formula, symmetry, system, theory, remark, result
ordered Hf0.5Ti0.5Si2, F222, -, LDA, -, calculated energy band gap 0.00 eV
NbMoC2, P-3m1, "neutral Nb vacancy, 36-atom cell", r2SCAN+rVV10, -, DOS within ~0.4 eV of EF 0.551 states/eV per atom
Si2CGe (010), Cm, film thickness 3.4 Å, PBE, -, γ_surf 0.69 J/m2
ordered Sb2S1.5Se1.5, Pm, "V_S^{×} defect (site 2 of 6), 40-atom simulation cell, with respect to the elemental phases", r2SCAN+rVV10, doubtful: it includes the strain energy of another functional's geometry, defect formation enthalpy ΔHf 1.71 eV
ordered Ga0.75Al0.25P, I-42m, -, PBEsol, -, formation enthalpy -0.45 eV/atom
WSeTe, R3m, "sheet, 4 layers", PBE+rVV10L, doubtful, EA 3.23 eV
CaSiTe3, R3m, -, rev-vdW-DF2, -, lattice parameter a 3.975 Å; length of lattice vector c 31.98 Å; density 5.134 g cm⁻³; mean nearest-neighbour (NN) spacing 2.910 Å; mean layer spacing 10.66 Å
HfZr2N3, I4/mmm, "(001) surface, 20.6 Å film", r2SCAN, -, workfunction 2.02 eV
ordered Hf0.75Ti0.25C, Cmmm, "Nb_Hf defect (site 2 of 2), 8.33% Nb doping", PBE, -, lattice parameter a 6.472 Å; cell parameter along the b axis 9.142 Å; length of lattice vector c 3.240 Å; ⟨d⟩ from the doped site to its 6 NNs 2.282 Å; ΔV/V (per-atom volumes) -0.782 %
WTeS, C2/m, "2D form, 1L nanosheet", PBE, -, conduction-band effective mass 0.62 m_0
EuZn2PAs (11-20), P3m1, film thickness 4.1 Å, PBEsol, -, mean nearest-neighbour (NN) spacing 2.489 Å; slab thickness between the outermost nuclei 2.508 Å; shortest nearest-neighbor distance 2.342 Å
Si2GeN4, P21/m, -, HSE06@PBE, -, calculated energy band gap 5.43 eV
TiWAl6, P4/mmm, "V_W^{×} defect, simulation box of 32 atoms", revPBE, -, DOS within ~0.4 eV of EF 0.291 states/eV per atom
ZrN, -, "(10-10)-oriented film, roughly 8 angstroms thick", r2SCAN+rVV10, -, workfunction 3.75 eV
ordered Sb2S0.5Se0.5Te2, Pm, -, PBE+D3(BJ), -, formation enthalpy -0.17 eV/atom
Sn2Ge2SeS2Te, Pm, -, GW (G₀W₀@PBE), -, calculated energy band gap 0.64 eV
Cs6InAs3, P21/m, -, PBE, -, calculated largest energy gap near the Fermi level 0.532 eV; calculated HOMO-LUMO energy gap ΔEHL 0.532 eV
CaBe2Ge2, Cmme, -, PBEsol, -, DOS within ~0.4 eV of EF 0.148 states/eV per atom
VNbC2, R-3m, "Vac_C^{×} defect, 28-atom simulation cell, with respect to the elemental phases", PBE, -, defect formation enthalpy ΔHf -0.32 eV
Nb (110), -, film thickness 11.7 Å, PBE, -, mean nearest-neighbour (NN) spacing 2.792 Å; slab thickness between the outermost nuclei 9.142 Å; shortest nearest-neighbor distance 2.774 Å
wurtzite HgTe (10-10), P63mc, film thickness 12.0 Å, r2SCAN, -, γ_surf 0.12 J/m2
RuNi (110), P4/mmm, film thickness 5.4 Å, LDA, -, DOS within ~0.2 eV of EF 1.651 states/eV per atom
ordered Sr3Al0.5Ga0.5N3, P-6, "O_N defect (next to 1 Ga), site fraction 1/12", PBE, -, calculated largest energy gap near the Fermi level 0.366 eV; calculated HOMO-LUMO energy gap ΔEHL 0.000 eV
VW3, Cmmm, "(010) surface, 8.9 Å film", WC, -, DOS within ~0.2 eV of EF 0.797 states/eV per atom